Computed values

When Ga3AlSbPAs2 (Pm) is calculated with PET-OMat-S (machine-learned potential), the enthalpy of formation is -0.32 eV/atom.

We ran PBE+D3(BJ) on trigonal PtSTe (P-3m1, #164) and found that its electronic DOS in a window of about ±0.4 eV centered on the Fermi energy is 0.398 states/eV per atom.

When S substituting for N (S_N) (site 2 of 4) in rhombohedral InGa5N6 (R3, #146) (1 in 12) is calculated with PBE+D3(BJ) (remark: doubtful: it includes the strain energy of another functional's geometry), the substitution energy E_sub is 0.83 eV.

We ran HSE03 on a free-standing 2D crystal of trigonal Sn3GeSe8 (P-3m1, #164) (2 layers) and found that its calculated energy gap is 0.73 eV.

We ran LDA on the (11-20) surface of HfTaN2 (P-6m2) (7.5 Å film) and found that its calculated energy gap is 0.00 eV.

When a free-standing 2D crystal of rhombohedral TiSSe (R3m, #160) (2 layers) is calculated with LDA (remark: doubtful), the ionization potential is 6.35 eV.

We ran PET-OMat-S (machine-learned potential) on a neutral N vacancy in Hf2CN (P4/mmm) (32-atom cell, from the pure elements) and found that its energy of formation is 3.75 eV.

We ran PBE on C substituting for P (C_P) (site 4 of 6) in monoclinic In3Ga2AlP6 (Cm, #8) (1 in 18) and found that its length of lattice vector a is 14.91 Å, its b is 3.990 Å, its unit-cell parameter c is 9.614 Å, its avg. dopant–NN distance (4 neighbors) is 2.173 Å and its ΔV_atom/V_atom is -2.591 %.

When B2 CsCl(1 1 0) (14.1 Å film) is calculated with LDA, the conduction band minimum below the vacuum level is 1.11 eV.

We ran PBE on cubic Al4MgZnO8 (F-43m, #216) and found that its CBM effective mass is 0.35 m_0.

When Sn substituting for In (Sn_In) in rhombohedral InGa2AlO6 (R3, #146) (1 in 4) is calculated with PBEsol, the length of lattice vector a is 5.086 Å, the unit-cell parameter c is 13.62 Å, the avg. dopant–NN distance (6 neighbors) is 2.169 Å and the ΔV_atom/V_atom is 0.913 %.

We ran PW91 on rhombohedral KCuNb2O6 (R32, #155) and found that its CBM effective mass is 0.48 m_0.